DFT results

- WC (P-6m2), WC-type structure, in shear on (11-22) along [11-2-3], other stresses relaxed: RPBE (remark: not checked against measurements) engineering shear strain at the peak stress 28 %
- MgO (Fm-3m), F on O's site next to F on O's site, charge +1, spin 1/2, about D2h symmetry, nucleus: F with 4 Mg at 2.03 to 2.19 Å, part of the defect, 2.4 Å from the atom with the most spin, mean of 2 alike: DFT-HSE06 (remark: this charge is never the stable one; in a test radical the isotropic part was over 25% off the all-electron value) isotropic ¹⁹F hyperfine coupling a 1583 MHz, axial ¹⁹F hyperfine coupling b (A∥ = a + 2b) 49.0 MHz
- out-diffusion of phosphorus at the C54-TiSi2(111) surface with Si termination, axes a < b < c, 1.5 P atoms/nm², from its most stable site 2.15 to 4.3 Å deep to that up to 2.15 Å deep: BEEF-vdW on rescaled rev-vdW-DF2 geometries (remark: not checked against measurements; the clean surface is partly reconstructed; metastable, as a structure with a displaced host atom lies over 1 eV lower; the saddle leads to a state with a displaced host atom; not the effective barrier, as the route passes a lower minimum that would trap the atom) energy of the saddle point relative to the starting site (without zero-point energy) 0.03 eV
- CoCl2(ad) → CoCl(ad) + Cl(ad) on Al/Co-terminated CoAl(110) precovered with 6.6 × 10¹⁴ H atoms/cm², 0.91 nm² cell: r2SCAN+rVV10//rev-vdW-DF2 (remark: this method puts whole depositions too far uphill; the energy of spin polarization is rev-vdW-DF2's; the slab's lower magnetic state isn't used; may be off by tenths of an eV, from the treatment of spin) reaction energy (each species adsorbed separately) -0.62 eV
- RhCl(CO)2 adsorbed on Si-terminated MnP-type RhSi(011) (axes b < a < c) precovered with 7.6 CH3 per nm², 1.58 nm² cell: rev-vdW-DF2 (remark: the surface itself rearranges; the layer rearranges into a higher form than its reference, and a lower one may exist; the search may have missed a lower arrangement of the layer) net Bader charge on the adsorbate -1.14 e, work function change on adsorption 0.70 eV, highest harmonic wavenumber of the adsorbate 1835 cm-1
- 3C-SiC (F-43m), B dopant on a C site complexed with a P dopant on a Si site (B_C–P_Si), 3C polytype, charge +1, spin 1/2, about Cs symmetry, nucleus: C with 4 Si at 1.88 to 1.89 Å, 3.08 Å from the atom with the most spin, mean of 2 alike: r2SCAN on HSE06 geometries (remark: probably depends on the cell's size) net spin on the atom (in its Voronoi cell) 0.023 electrons
- N-incorporated SiO2 on the polar surfaces of 4H-SiC, added F atom (bonded to 1 C at 1.43 Å; 0.5 Å into the amorphous SiO2 from the interface at the C face (000-1) of 4H-SiC) at a C dangling bond (backed by three Si) with added F (charge 0; 0.2 Å into the 4H-SiC from the interface at the C face (000-1) of 4H-SiC) in a stack: DFT-HSE06 (remark: one small model of the interface) intrinsic-atomic-orbital (IAO) charge of F (ground state) -0.31 e
- H interstitial in amorphous In-Ti-O (In:Ti = 5:1), 155-atom sample no. 1, Fermi level at the conduction band minimum, against ½H2: HSE06 (relaxed in HSE06) (remark: a learned potential made the glass; not checked against measurements; includes a lasting rearrangement of the glass) formation energy at the most stable site (charge -1, as a hydroxyl beside two trapped electrons) -0.50 eV
- F on O's site in amorphous In-Ga oxide (In:Ga = 1:1), at an O site originally bonded to Ga at 1.84 Å, Ga at 1.84 Å, In at 2.18 Å: DFT-r2SCAN (remark: a learned potential made the glass; not checked against measurements; one site in one model; includes a lasting rearrangement of the glass) Fermi level, counted upwards from the conduction band minimum, at which the ion takes two electrons and parts into a neutral O vacancy and a distant ion (charge +1) 0.69 eV
- bare β-Ga2O3 (010) surface, C atom (in C6H16NSi; bonded to H, N and 2 C; C-N 1.52 Å, C-C 1.53 Å) of reacted SiH3(NiPr2) (split into C6H16NSi (on Ga and O) and H (on Ga)), coverage 0.73 per nm²: r2SCAN ΔSCF on r2SCAN+rVV10 geometries (remark: not checked against measurements; the surface is metastable, as it has a lower form; other products may be lower) core-level C 1s binding-energy shift (relative to C bonded to H, N and 2 C in gaseous SiH3(NiPr2)) 0.36 eV, initial-state part of the C 1s shift (relative to C bonded to H, N and 2 C in gaseous SiH3(NiPr2)) 1.48 eV, final-state (screening) part of the C 1s shift (relative to C bonded to H, N and 2 C in gaseous SiH3(NiPr2)) -1.12 eV
- N2H4* → 2 NH2* on acac-precovered Ir(111) (3.1 acac/nm²), 1.61 nm² cell, acac: acetylacetonate: harmonic transition-state theory on RPBE//rev-vdW-DF2 (remark: the layer rearranges into a higher form than its reference, and a lower one may exist; the layer has a lower arrangement that the search missed; the search may have missed a lower arrangement of the layer) log10 of the forward rate constant in s⁻¹ (200 °C) 5.7, log10 of the forward rate constant in s⁻¹ (300 °C) 7.1, log10 of the forward rate constant in s⁻¹ (400 °C) 8.1
- elementary step Ni(CH2CHCH2)2(ads) → Ni(CH2CHCH2)(CH2CCH2)(ads) + H(ads) on SiCl-precovered (8.6 nm⁻²) δ-Ni2Si(100) with Ni termination, indexed in the b < a < c setting, 1.05 nm² cell: r2SCAN+rVV10//rev-vdW-DF2 (remark: the same calculation in rev-vdW-DF2 missed its lab check on clean surfaces' barriers; the surface itself rearranges; the layer rearranges into a lower form than its reference; an adsorbed state may be short-lived; the layer has a lower arrangement that the search missed; the layer rearranges into a higher form than its reference, and a lower one may exist; the barrier may be too low, as DFT didn't follow the whole path) reverse activation barrier from the separately adsorbed products 3.64 eV